- H* on Si/Ti-terminated TiSi(210), axes b < c < a, 1.0 H atoms/nm², most stable site: BEEF-vdW on rescaled rev-vdW-DF2 geometries (remark: the same calculation in rev-vdW-DF2 missed its lab check on pure metals) dissociative adsorption energy of gaseous H2 per H atom (negative for exothermic adsorption) -0.09 eV